When the three-pulse thermal ALD process for Ti5Si3 with TiI4 first, Si2Cl6 second and H2 third on Si- and Ti-co-terminated Ti5Si3(0001) (doses: 10 Pa for 2 s then 100 Pa for 10 s then 100 Pa for 10 s, with 5 s purges) is calculated with a mean-field microkinetic model on rev-vdW-DF2 (worse than guessing on published processes) (remark: this model missed its lab check; some by-products' volatility is assumed; etching; that may be false, as this functional puts deposition too far uphill; the amount may depend on the film's assumed reach), the net Si growth per cycle (400 °C) is -5.6 atoms/nm² and the net Ti growth per cycle (400 °C) is -9.4 atoms/nm².